r2SCAN predicts that Ru at the Σ19 (116)[1$\bar{1}$0] symmetric tilt grain boundary in bcc Mo (Mo-site substitution, d = 2.3 Å from the GB plane, GB area per solute 0.61 nm²) (remark: this method missed its lab check) has an energy of the segregated solute minus that of the solute on a substitutional site in bulk Mo of -0.53 eV.